Simulation summary

With r2SCAN+rVV10, we obtain for one Y atom on a substrate-free 1T-PtS2 single layer with an isolated S vacancy in the upper atomic plane of S (adsorption from the upper side, relaxed) an Y Bader charge of 1.80 e, a Hirshfeld spin moment of Y of 0.15 μ_B, a total magnetic moment of 1 μ_B and a distance of closest approach between Y and Pt atoms of 2.61 angstrom.
Calculations on a surface Y atom (bonded to 6 O; 1.6 Å below the surface's top heavy atom; one of 13 alike) of (111) facet of Y2O3 in the bixbyite structure, hydroxylated to 3.1 bridging OH per nm² with r2SCAN on r2SCAN+rVV10 geometries yield a net Bader charge of the yttrium atom in the ground state of 2.20 e, a q_Bader(Y) with the core hole (hole charge included) of 2.49 e and a CLS_max − CLS_min for Y 3d5/2 over like atoms (initial state) of 0.48 eV.
With r2SCAN, we obtain for Y interstitial in a-Si4O5N2 (charge +3 e, most stable site in each amorphous cell, cell-averaged) (remark: a learned potential made the glass) an Y Bader charge of 2.31 e and a total magnetic moment of 0 μ_B.
With r2SCAN, we obtain for Y on Ru's site at the I1 stacking fault on (0001) in Ru [P63/mmc] a Bader charge on Y at the site closest to the fault plane of 1.50 e, a d_NN(Y), site closest to fault plane of 2.772 angstrom, a Bader charge on Y in the bulk-like region far from the fault of 1.47 e, a nearest-neighbor distance of Y far from the fault of 2.746 angstrom and a defect relaxation volume away from the fault, in the bulk-like region of 9.9 Å3.
With r2SCAN+rVV10, we obtain for Y (single atom) / free-standing 1L h-BN with one V_N (adsorption from the upper side, relaxed) an Y Bader charge of 1.02 e, a Hirshfeld spin moment of Y of 1.27 μ_B, a total magnetic moment of 2 μ_B, a distance of closest approach between Y and B atoms of 2.43 angstrom and a distance of closest approach between Y and N atoms of 2.57 angstrom.